Computed values

cobalt interfacial diffusion at the coincidence-lattice interface of Ru(0001) against N-terminated TiN(111), matched at 16:13 surface cells, rotated by 13.9°, TiN strained by 0.3% and 0.3%; r²SCAN (remark: this method missed its lab check; an idealized interface); Q along [21̄1̄0] (formation + migration) 2.97 eV; Q along [011̄0] (formation + migration) 2.97 eV; activation energy difference relative to bulk diffusion, along the easiest direction -1.83 eV; activation energy in the easiest direction minus the bulk value, plus the segregation energy -2.41 eV
P diffusion along the Σ3 (112)[1-10] symmetric tilt grain boundary in fcc Ir; RPBE (remark: the same calculation in r2SCAN missed its lab check); Q along [11̄0] (formation + migration) 1.07 eV; Q along [111̄] (formation + migration) 2.44 eV; activation energy difference relative to bulk diffusion, along the easiest direction -0.99 eV; activation energy in the easiest direction minus the bulk value, plus the segregation energy -2.25 eV
S diffusion along the Σ19 (331)[1-10] symmetric tilt grain boundary in fcc Cu; PBEsol (remark: the same calculation in r2SCAN missed its lab check); Q along [11̄0] (formation + migration) 0.48 eV; Q along [116̄] (formation + migration) 1.08 eV; activation energy difference relative to bulk diffusion, along the easiest direction -1.14 eV; activation energy in the easiest direction minus the bulk value, plus the segregation energy -1.77 eV
W diffusing along the (101̄3)[12̄10] STGB of hcp Ru; PBEsol (remark: the same calculation in r2SCAN missed its lab check); Q along [12̄10] (formation + migration) 3.53 eV; Q along [303̄2̄] (formation + migration) 5.28 eV; activation energy difference relative to bulk diffusion, along the easiest direction -2.03 eV; activation energy in the easiest direction minus the bulk value, plus the segregation energy -2.34 eV
Pd interface diffusion at the Rh(111) ∥ α-Al₂O₃(0001) CSL interface (Al-terminated), matched at 3:1 surface cells, rotated by 30°, Al2O3 strained by -2.2% and -2.2%; RPBE (remark: the same calculation in r2SCAN missed its lab check; an idealized interface; the cell's two interfaces act on each other across the thin layer); Q along [1̄01] (formation + migration) 2.30 eV; Q along [12̄1] (formation + migration) 2.30 eV; activation energy difference relative to bulk diffusion, along the easiest direction -1.01 eV; activation energy in the easiest direction minus the bulk value, plus the segregation energy -1.22 eV
Mo diffusion in bulk bcc W; PBEsol (remark: the same calculation in r2SCAN missed its lab check); Qd, including any defect formation 5.10 eV
H diffusion along the coincidence interface of Ir(111) with TiN(001), matched at 16:11 surface cells, rotated by 4.3°, TiN strained by 3.6% and 0.3%; RPBE (remark: the same calculation in r2SCAN missed its lab check; an idealized interface); Q along [1̄01] (formation + migration) 0.27 eV; Q along [12̄1] (formation + migration) 0.27 eV; activation energy difference relative to bulk diffusion, along the easiest direction -0.04 eV; activation energy in the easiest direction minus the bulk value, plus the segregation energy -0.80 eV
Al diffusion along the Σ11 (113)[1-10] symmetric tilt grain boundary in bcc Mo; PBEsol (remark: the same calculation in r2SCAN missed its lab check); Q along [11̄0] (formation + migration) 1.87 eV; Q along [332̄] (formation + migration) 2.89 eV; activation energy difference relative to bulk diffusion, along the easiest direction -2.40 eV; activation energy in the easiest direction minus the bulk value, plus the segregation energy -2.74 eV
Ti diffusion along the coincidence interface of Cu(111) with two sheets of graphene, matched at 12:13 surface cells, rotated by 16.1°, graphene strained by -1.5% and -1.5%; RPBE+D4 (remark: the same calculation in r2SCAN missed its lab check; an idealized interface; its electronic state is unsure; its dispersion energy is unsure); Q along [1̄01] (formation + migration) 1.54 eV; Q along [12̄1] (formation + migration) 1.54 eV; activation energy difference relative to bulk diffusion, along the easiest direction -0.86 eV; activation energy in the easiest direction minus the bulk value, plus the segregation energy -1.05 eV
Ti diffusion in bulk fcc Rh; PBEsol (remark: the same calculation in r2SCAN missed its lab check); Qd, including any defect formation 4.07 eV